DFT results

Compound & Space group & Functional & ρ [g cm⁻³] & E$_{hull}$ (compound itself excluded from the hull) [meV per atom] & Cohesive energy [eV/atom] & Electronic DOS g(E$_F$) [per eV per atom] \\
\hline
LiAg$_2$O$_4$ & P2/m, monoclinic & r²SCAN+rVV10 & 5.87 & 207 & 3.15 & 0.29 \\